Calculated properties

Task: estimate the r2SCAN result for Zr4NiGa in P4/mcc.
Answer: N(E) within ~0.4 eV of E_F 1.161 states/eV per atom